According to ωB97M-V/SMD//B3LYP-D4, the second intermediate in the aqueous cleavage of the Hf-N bond of Hf(OH)3-NHHf(OH)3 (a cluster model of the oxidised surface of a nitride of Hf) by H2O2 (keeping its O-O bond) (3 further explicit waters, etchant at 1 mol/L, a path on which the metal first binds the new group; at this point: with the bond whole and a new group other than water on the metal) has a WBI of the Hf–N bond to the leaving group of 0.37, an IAO charge on the central Hf atom of 1.65 e and a leaving N atom charge (IAO) of -0.98 e. According to ωB97M-V/SMD//B3LYP-D4, the second intermediate in the aqueous cleavage of the Hf-N bond of Hf(OH)3-NH2 (a cluster model of the oxidised surface of a nitride of Hf) by HF2⁻ (3 further explicit waters, etchant at 1 mol/L, a path on which the metal first binds the new group; at this point: with the bond whole and a new group other than water on the metal) has a WBI of the Hf–N bond to the leaving group of 0.32, an IAO charge on the central Hf atom of 1.75 e and a leaving N atom charge (IAO) of -0.80 e.